First-principles data

detailed balance with unit sticking on r²SCAN+rVV10//rev-vdW-DF2 gives SiHCl3 adsorbed on the Si-terminated (112) surface of tetragonal MoSi2 (remark: the same calculation in rev-vdW-DF2 missed its lab check on binding energies) a log10 of the desorption rate constant in s⁻¹ at 200 °C of 12.2, a log10 of the desorption rate constant in s⁻¹ at 300 °C of 12.7 and a log10 of the desorption rate constant in s⁻¹ at 400 °C of 13.1. transition-state theory on rev-vdW-DF2//r²SCAN+rVV10 gives the reaction HfCp(OMe)3 → C8H13HfO3* + H* (by C-H scission; HfCp(OMe)3 = (cyclopentadienyl)trimethoxohafnium) at a full inhibitor layer of bis(dimethylamino)dimethylsilane (bound by SiMe2(NMe2)2 → SiC6H17N2* + ½ H2; 1.9 per nm²), less one molecule per cell, on bare Ru(0001) (1.57 nm² cell, gas at 10 Pa) (remark: not checked against measurements; assumes that the H is carried off; with estimated vibrations) a lg(r_net / s⁻¹) per site, competing pathways excluded, T = 150 °C of 1.9, a lg(r_net / s⁻¹) per site, competing pathways excluded, T = 250 °C of 0.4 and a lg(r_net / s⁻¹) per site, competing pathways excluded, T = 350 °C of -0.6. transition-state theory on r²SCAN+rVV10 gives the reaction [C4H12NSi]* + Ru(tmm)(CO)3 → [C4H12NSi]Ru(tmm)(CO)2* + CO (Ru(tmm)(CO)3 = tricarbonyl(trimethylenemethane)ruthenium) at a full inhibitor layer of bis(dimethylamino)dimethylsilane (bound by SiMe2(NMe2)2 + H* → SiC4H12N* + C2H7N; 1.8 per nm²), less one molecule per cell, on amorphous Al2O3 with 7.2 OH per nm² (1.11 nm² cell, gas at 10 Pa) (remark: not checked against measurements; an unconfirmed saddle; one patch of a glass that a learned potential made; the slab has a lower form; with estimated vibrations) a lg(r_net / s⁻¹) per site, competing pathways excluded, T = 150 °C of -15.9, a lg(r_net / s⁻¹) per site, competing pathways excluded, T = 250 °C of -12.9 and a lg(r_net / s⁻¹) per site, competing pathways excluded, T = 350 °C of -10.9. r²SCAN-D4//ωB97X-D3(BJ) gives the gas-phase dissociative ionization e⁻ + SiH2(NCMe) → SiH2⁺ + MeCN + 2 e⁻ (NCMe: acetonitrile) (remark: not checked against measurements) a 0 K thermochemical limit for the reaction of 10.02 eV. transition-state theory on HSE06-D3(BJ)//r²SCAN+rVV10 predicts that MoO2Cl2 adsorbed on a full inhibitor layer of 1,2,4-triazole (bound by triazole + NH2* → C2H2N3* + NH3; 3.4 per nm²) on NH2/NH-terminated amorphous Si3N4 (4.3 NH2/nm², 4.3 NH/nm²) (A = 1.16 nm², P = 10 Pa) (remark: not checked against measurements; one patch of a glass that a learned potential made; the slab has a lower form; with estimated vibrations) has a log10 θ_mol,eq (fractional, non-reactive) at 400 °C of -3.7. transition-state theory on r²SCAN+rVV10 gives the reaction Mo(C6H6)(C6H6·H)* + H2 → MoH(C6H6)(C6H6·H)* + H* (with that H on an atom that held the fragment, and then MoC12H14 leaves to the gas) on amorphous SiO2 with 4.1 OH per nm², carrying the product of O-H* + Mo(C6H6)2 → O-Mo(C6H6)(C6H6·H)* (1.45 nm² cell, gas at 10 Pa) (remark: not checked against measurements; a lower path may exist; an upper limit; one patch of a glass that a learned potential made; the precursor's own reaction is doubtful; the slab has a lower form; with estimated vibrations) a lg(r_net / s⁻¹) per site, competing pathways excluded, T = 150 °C of -5.4, a lg(r_net / s⁻¹) per site, competing pathways excluded, T = 250 °C of -3.1, a lg(r_net / s⁻¹) per site, competing pathways excluded, T = 350 °C of -1.9 and a lg(r_net / s⁻¹) per site, competing pathways excluded, T = 450 °C of -1.2. transition-state theory with Eckart tunneling on ωB97M-V//ωB97X-D3(BJ) (ωB97X-V for some structures) predicts that the gas-phase ligand exchange MoOF4 + SiH3N(CH3)2 → MoO(N(CH3)2)F3 + SiH3F (remark: not checked against measurements; overstated, as the saddle lies below the reactants) has a log10 k at 100 °C (high-pressure limit, k in cm³ molecule⁻¹ s⁻¹) of -13.1, a log10 k at 200 °C (high-pressure limit, k in cm³ molecule⁻¹ s⁻¹) of -13.7, a log10 k at 300 °C (high-pressure limit, k in cm³ molecule⁻¹ s⁻¹) of -14.0 and a log10 k at 400 °C (high-pressure limit, k in cm³ molecule⁻¹ s⁻¹) of -14.2. rev-vdW-DF2 predicts that COOH on O/Mo(110) at an O precoverage of 10.7 atoms/nm² (in-plane cell area 1.12 nm²) (remark: this method missed its lab check on clean surfaces; the layer has a lower arrangement that the search missed) has a ΔE_form with H2O, CH4 and H2 gases as the energy reference of 0.66 eV and a weakening of adsorption relative to the clean surface (positive if weaker) of 0.10 eV. RPBE//rev-vdW-DF2 gives *HCN → *CH + *N on RuAl(100) (Al-terminated) (remark: not checked against measurements) a reaction energy relative to isolated adsorbed species, without coadsorbate interactions of 0.23 eV. rev-vdW-DF2 gives individual Cr atom on a free-standing 1H-TaS2 monolayer in which O occupies one S site of the upper S plane (remark: not checked against measurements) an energy barrier for penetration through the sheet from above, measured from the landing site of 2.68 eV and an Eb(bottom→top) through the sheet, referenced to the landing site of 2.65 eV. B2GP-PLYP-D3(BJ)//ωB97X-D3(BJ) predicts that gaseous SiFBr (name: bromofluorosilylene) (remark: not checked against measurements) has an electron affinity (vertical) of 0.67 eV, an adiabatic electron affinity Eea of 0.92 eV and a negative-ion vertical detachment energy of 1.14 eV. DFT-LDA gives lithium- and titanium-codoped wurtzite AlN, with 2.08% and 4.17% of cation sites occupied, respectively (cell and ions relaxed to zero stress, single Al45Ti2LiN48 SQS cell) (remark: the same calculation in r2SCAN+rVV10 missed its lab check) a piezoelectric coupling coefficient kt^2 of 9.5 %. RPBE + transition-state theory with a kT/h prefactor predicts that a Ge2Si≡Si• center near the interface of HfO2/SiO2 with Si0.75Ge0.25(001) coherently strained to Si (0.6 Å into the Si0.75Ge0.25 from interface 4, the lower (001) face of Si0.75Ge0.25 against SiO2, total charge 0, reaction: Si-H + NH3 → Si-NH2 + H2) (remark: one path at one site in one model; the bonds that change differ from those named; an end point may not be fully relaxed; more than one step, with one saddle converged; not checked against measurements) has a common logarithm of the forward rate coefficient in s⁻¹, with zero-point correction, at 125 °C of 2.8 and a common logarithm of the forward rate coefficient in s⁻¹, with zero-point correction, at 400 °C of 7.2. r²SCAN+rVV10 gives NH2 on the fluorinated (111) surface of bixbyite In2O3 carrying 3.4 bridging F atoms per nm² (non-dissociative adsorption, θ = 0.56 nm⁻²) a net atoms-in-molecules (Bader) charge on the adsorbate of 0.03 e, a vacuum-level change caused by the adsorbate of -0.37 eV and an absolute Hirshfeld spin moment of the adsorbate of 0.87 μB. r²SCAN+SOC gives LuNi (space group Pnma) (structure optimized with r2SCAN, axes chosen so that a > c > b) a ballistic conductance per unit area across the (111) plane of 0.551 ×10¹⁵ S/m². PBEsol (partly with r²SCAN force constants) + T-matrix and Boltzmann transport predicts that P on the B site (P(B)) in boron nitride (space group F-43m) (1 × 10²⁰ neutral defects per cubic centimeter) (remark: the same calculation in r2SCAN missed its lab check; from a small supercell, whose images affect the defect strongly) has an average defect scattering rate of 3 THz phonons from mass contrast alone of 0.065 ns⁻¹, an average defect scattering rate of 4 THz phonons from mass contrast alone of 0.23 ns⁻¹, an average defect scattering rate of 6 THz phonons from mass contrast alone of 1.5 ns⁻¹, an average defect scattering rate of 8 THz phonons from mass contrast alone of 7.4 ns⁻¹, an average defect scattering rate of 12 THz phonons from mass contrast alone of 120 ns⁻¹ and an average defect scattering rate of 16 THz phonons from mass contrast alone of 79 ns⁻¹.